Calculated properties

We ran HSE06-D3(BJ)//r2SCAN+rVV10 with a ωB97M-V cluster correction on the reaction O-WCl4* + NH3 → O-WCl3(NH2)* + HCl (co-reactant's ligand exchange; following O-H* + WCl5 → O-WCl4* + HCl; the grafted W is bonded to one O and one OH of the surface) on hydroxylated α-cristobalite SiO<sub>2</sub>(101) with 4.9 single silanols per nm² (1.63 nm² cell) (remark: not checked against measurements) and found that its precursor-state adsorption energy before reaction (negative = bound) is -1.67 eV, its overall reaction energy, from separated reactants to separated products is 0.06 eV, its reaction energy from separated reactants to adsorbed products, before desorption is -0.40 eV and its energy of desorption of the gaseous product is 0.46 eV.
We ran r²SCAN on Zr-site Re (Re<sub>Zr</sub>) in ZrSi<sub>2</sub> [Cmcm, no. 63] (rich limits set by the pure elements or spontaneous vacancies, ignoring other compounds) (remark: not checked against measurements) and found that its heat of solution of bulk rhenium at the Zr-rich limit is 3.03 eV and its heat of solution of bulk rhenium at the Si-rich limit is 1.45 eV.
We ran B3LYP-D4/C-PCM on Si–Si bond breaking by F⁻ attack on SiH<sub>2</sub>(SiH<sub>3</sub>)-SiH<sub>3</sub> in water (cluster model for Si) (4 further explicit waters, etchant at 1 mol/L, associative path) (remark: this method missed its lab check) and found that its ΔG(lower → upper point) at T = 25 °C using the barrier-determining pair from ωB97M-V is 120.0 kJ mol⁻¹.
When the etch step (*Si)GeCl3 + *Ge-Cl → *Si + *Ge + GeCl4(g) (GeCl4 leaving, with a neighbour's Cl; once the site has reacted with 2 Cl2) on (2×1) Si<sub>0.5</sub>Ge<sub>0.5</sub>(100) with one chlorine atom chemisorbed on each atom of the surface dimers (at the Ge that starts bonded to Cl at 2.18, Cl at 2.18, Cl at 2.19, Cl at 2.78 and Si at 2.53 Å, whose 2.53 Å bond breaks, 1.22 nm² cell) is calculated with r2SCAN+rVV10 (remark: includes the strain of a crowded layer; may include the relief of strain in an etched pit; one random arrangement of the alloy), the zero-point energy change of reaction, to the separated products is -0.05 eV.
We ran LDA on 6-layer WSe<sub>2</sub> with AbA BcB CaC AbA BcB AbA stacking (sites lettered from the bottom, anions in capitals) (remark: not checked against measurements) and found that its ⟨φ⟩_2 − ⟨φ⟩_1 (layer averages of the electrostatic potential at the atoms, numbered from the lowest layer) is -52.5 mV, its ⟨φ⟩_3 − ⟨φ⟩_2 (layer averages of the electrostatic potential at the atoms, numbered from the lowest layer) is -65.9 mV, its ⟨φ⟩_4 − ⟨φ⟩_3 (layer averages of the electrostatic potential at the atoms, numbered from the lowest layer) is -65.4 mV, its ⟨φ⟩_5 − ⟨φ⟩_4 (layer averages of the electrostatic potential at the atoms, numbered from the lowest layer) is -62.6 mV and its ⟨φ⟩_6 − ⟨φ⟩_5 (layer averages of the electrostatic potential at the atoms, numbered from the lowest layer) is 49.7 mV.
We ran r²SCAN on the Ga-vacancy pair (Ga<sub>Zr</sub>–v<sub>O</sub>) in monoclinic ZrO<sub>2</sub> [P2<sub>1</sub>/c, no. 14] (in its lowest form at each charge) (remark: its two charges lie on unlike sites or axes; not checked against measurements) and found that its E(+/−) - E<sub>VBM</sub> is 2.98 eV, its d(E<sub>T</sub> − E<sub>V</sub>)/dp, +1/-1 level is 11 meV/GPa and its pressure coefficient of E<sub>C</sub> − ε(+1/-1) is -10 meV/GPa.
When interstitial P in Al8SbAs7 [F-43m] (an ordered alloy) is calculated with r²SCAN (remark: the guest may have taken a host atom's site), the QTAIM charge of the P atom with the defect in the +3 charge state is -2.01 e.
We ran r2SCAN+rVV10 on the reaction O-H* + InMe3 → O-InMe2* + CH4 (first ligand exchange) on hydroxyl-terminated hexagonal La<sub>2</sub>O<sub>3</sub>(0001) with a surface OH density of 10.0 nm⁻² (1.20 nm² cell) (remark: other bonds change too) and found that its formed In-O bond length in the final state (FS) is 2.07 Å.
We ran a mean-field microkinetic model on RPBE//rev-vdW-DF2 (worse than guessing on published processes) on HfN-on-HfN(100) thermal ALD (Hf/N-terminated starting surface, HfCl<sub>4</sub> pulse, then H<sub>2</sub> pulse, then NH<sub>3</sub> pulse) (doses: 10 Pa for 2 s then 100 Pa for 10 s then 100 Pa for 10 s, with 5 s purges) (remark: this model missed its lab check; the model lacks some of a nitride's states, so a lack of growth may be false; no growth of HfN; that may be false, as this functional puts deposition too far uphill) and found that its net Hf atom uptake per ALD cycle at 100 °C is 0.00 atoms/nm², its net N atom uptake per ALD cycle at 100 °C is 0.00 atoms/nm², its net Hf atom uptake per ALD cycle at 200 °C is 0.00 atoms/nm², its net N atom uptake per ALD cycle at 200 °C is 0.00 atoms/nm², its net Hf atom uptake per ALD cycle at 300 °C is 0.0087 atoms/nm² and its net N atom uptake per ALD cycle at 300 °C is 0.012 atoms/nm².
When Si on Ta's site in amorphous Ni50Ta50 (mean over sites) is calculated with RPBE on r2SCAN geometries (remark: not checked against measurements; a learned potential made the glass; some hops differ from the host atom's; only 2 sites gave a value; sites were chosen for an easy hop of the host's atom), the binding energy with an adjacent tantalum vacancy, positive when binding is favorable is -0.09 eV.
We ran transition-state theory on ωB97M-V//r2SCAN+rVV10 on the ligand transfer F* + PCl3 → Cl* + PFCl2, which hands Cl to a top Ga atom (originally bonded to 3 F and 2 O) on fluorinated β-phase Ga<sub>2</sub>O<sub>3</sub>(010) with 11.6 F per square nanometre (1.37 nm² cell) (remark: r2SCAN+rVV10 missed its lab check on barriers; the surface is metastable, as it has a lower form) and found that its lg(r/s⁻¹) per free surface site at 150 °C, starting from the gas at a pressure of 1 Torr is 1.3, its lg(r/s⁻¹) per free surface site at 250 °C, starting from the gas at a pressure of 1 Torr is 1.2, its lg(r/s⁻¹) per free surface site at 350 °C, starting from the gas at a pressure of 1 Torr is 1.2, its base-10 logarithm of the forward rate constant in s⁻¹ at 150 °C, with the adsorbed state as the initial state is 4.0, its base-10 logarithm of the forward rate constant in s⁻¹ at 250 °C, with the adsorbed state as the initial state is 5.7 and its base-10 logarithm of the forward rate constant in s⁻¹ at 350 °C, with the adsorbed state as the initial state is 6.8.
We ran HSE06 on a Si vacancy near the interface of SiO2 on Si0.75Ge0.25(001) strained to Si (3.5 Å into the Si0.75Ge0.25 from interface 1) (remark: one site in one model; shallow levels aren't counted; a nearby site is lower; a lower state of another sort isn't counted; includes a wider rearrangement of the stack) and found that its most stable defect charge state with the Fermi energy at the valence-band maximum of Si<sub>0.75</sub>Ge<sub>0.25</sub> is 0.00 e and its stable charge state for the Fermi level at the Si<sub>0.75</sub>Ge<sub>0.25</sub> conduction band minimum is -2 e.
When BP [F-43m, no. 216] (in tension along [111], other stresses relaxed) is calculated with PBEsol (remark: the same calculation in r2SCAN missed its lab check), the ideal strength in tension (first peak of the true stress vs. strain curve) is 37.9 GPa.
When Ruddlesden-Popper Ba4Ti3O10 (stress-free, space group Fmm2, the ideal Ruddlesden-Popper cell's axes a ≤ b, single domain at 0 K and fixed strain) is calculated with LDA (remark: the same calculation in r2SCAN+rVV10 missed its lab check; functionals disagree over twofold along one direction; the cell is polar, so this may be a frozen ferroelectric's response), the smallest principal static dielectric constant ε<sub>s</sub>,min is 37.1, the intermediate principal static dielectric constant is 99.5 and the largest principal component of the total (electronic + ionic) static dielectric tensor is 156.
We ran PBEsol on N on S's site next to a vacancy of S in 2H-WS2 [P63/mmc] (2H polytype, at the measured lattice, charge -1, C1 symmetry, local vibrational mode: the highest of 4, mainly a stretch of W-N) and found that its harmonic vibrational frequency is 607 cm^-1.
We ran r2SCAN on HSE06 geometries on Al on Si's site next to Al on Si's site in ZrSiO4 [I41/amd] (charge -1, spin 1/2, about Cs symmetry, nucleus: O with 1 Al at 1.73 Å and 2 Zr at 2.05 to 2.20 Å, 2.78 Å from the atom with the most spin, mean of 2 alike) (remark: this charge is never the stable one) and found that its integrated spin magnetization in the atom's Voronoi volume is 0.061 electrons.